Calculations on the reaction O-H* + RuO4 → O-RuO3(OH)* on hydroxylated monoclinic HfO2(-111), with 2.3 terminal OH and 2.3 bridging OH per nm² (1.31 nm² cell) with r2SCAN+rVV10 (remark: this method missed its lab check on barriers; a lower path may exist; the adsorbed and transition states count from slightly different forms of the surface; the reference surface relaxed to a lower form; the surface rearranged as it relaxed) yield an Ea from the adsorbed state of 1.22 eV. Calculations on the reaction Cu(dmap)2 → Cu(dmap)* + dmap* (Cu(dmap)2 = bis(1-dimethylamino-2-propoxo)copper) on clean (100) surface of TiN (1.78 nm² cell) with RPBE//r2SCAN+rVV10 (remark: r2SCAN+rVV10 missed its lab check on barriers; a higher saddle may lie on the way; a lower path may exist; a structure isn't fully relaxed; the adsorbed molecule has a nearly broken bond) yield an Ea from the adsorbed state of 0.43 eV.